crystal  symmetry  system  method  remark  result  expt.
LaCo3Ga2  P6/mmm, No. 191  neutral V_{Co}, 6l Wyckoff site, x = 0.18, y = 0.36, z = 0, cobalt-rich  r2SCAN  -  E_form 0.2 eV  -
PtSe2  R-3m, No. 166  -  r2SCAN+rVV10  -  calculated band gap 0.2 eV  PtSe2 (1T, P-3m1): band gap = 0.62 eV (film, bilayer, scanning tunneling spectroscopy)
Nb2S9  P-1  interstitial H  r2SCAN+rVV10 with HSE06 band edges  -  ZPL (e⁻ capture at q = 0) 1.34 eV; reorganisation energy λ for electron capture by a centre of charge 0 0.19 eV; average phonon energy ⟨ħω⟩ for electron trapping at a defect of charge 0 34 meV; lower-bound estimate of the Huang–Rhys parameter S for electron trapping in charge state 0 5.7; classical barrier height Eb for radiationless electron capture at defect charge 0 1.70 eV; peak emission energy Eem for electron capture at charge 0 (if radiative) 1.14 eV  -
Y2Fe3Si5  P4/mnc  (110) surface, ending in half a plane of Y over Si and, on the other side, ending in half a plane of Y over Fe  r2SCAN  -  mean E_surf 1.84 J/m^2; mean direction-averaged surface stress (tensile positive) 1.4 N/m  -
(20-1)-oriented CaSb2F8 surface  C2/m, No. 12  terminated by F over F, from the bulk band edges  r2SCAN+rVV10  -  E_vac − E_VBM 6.5 eV  -
Ga2TeS2  Cc, No. 9  Te_{Ga}, 4a position with (x, y, z) = (0, 0.07, 0)  r2SCAN+rVV10 with HSE06 band edges  -  (+/0) defect level above the top of the valence band 1.17 eV; (+/0) defect level below the bottom of the conduction band 1.35 eV; (0/−) defect level above the top of the valence band 1.28 eV; (0/−) defect level below the bottom of the conduction band 1.25 eV; (−/2−) defect level above the top of the valence band 2.02 eV; (−/2−) defect level below the bottom of the conduction band 0.51 eV  -
(0001)-oriented DyNiP surface  P6_3/mmc, No. 194  terminated by Dy over Ni  r2SCAN  -  workfunction 3.9 eV  -
CaAg9In2  R-3m, No. 166  neutral V_{Ca}, Ca-rich conditions  r2SCAN  -  defect formation energy without geometry optimisation 2.60 eV; variation of the total magnetic moment 0.0 μ_B  -
(101)-oriented ZrCo2Si2 surface  I4/mmm, No. 139  terminated by Zr over Co  r2SCAN  -  workfunction 3.3 eV  -
(101)-oriented ZrNi2Al5 surface  I4/mmm, No. 139  terminated by half a layer of Al over Al and Ni  r2SCAN  -  workfunction 4.5 eV  -
Y3IrO6  R-3, No. 148  O_{i}  DD-RSH-CAM  further charges may be stable  (0/−) defect level above the top of the valence band 1.54 eV; (0/−) defect level below the bottom of the conduction band 3.74 eV; (−/2−) defect level above the top of the valence band 1.68 eV; (−/2−) defect level below the bottom of the conduction band 3.60 eV  -
GeSi3O8  P3_221, No. 154  -  r2SCAN  -  ΔHf -2.7 eV atom⁻¹  -
(001)-oriented Zn3Mo2O9 surface  P2_1/m, No. 11  terminated by O over O and Mo  r2SCAN  -  tensile surface stress τ averaged over in-plane directions 1.2 N/m  -
CaMgGe2O6  C2/c, No. 15  V_{O}, 8f (0.14, 0.26, 0.66)  HSE06  further charges may be stable  (2+/0) defect level above the top of the valence band 2.65 eV; (2+/0) defect level below the bottom of the conduction band 2.53 eV  -
Bi4Se3S3  Pmc2_1, No. 26  Se_{Bi}, Wyckoff site 2b, x = 0.5, y = 0.21, z = 0.65, growth conditions minimizing the defect formation energy  r2SCAN+rVV10 with HSE06 band edges  -  defect formation energy ΔHD,q (q = +1, EF = EV) -0.13 eV; defect formation energy ΔHD,q (q = 0, EF = EV) 1.00 eV; defect formation energy ΔHD,q (q = -1, EF = EV) 1.93 eV  -
(001)-oriented La2SiO5 surface  C2/c, No. 15  terminated by La over O, from the bulk band edges  HSE06  -  CBM depth below vacuum -0.5 eV  -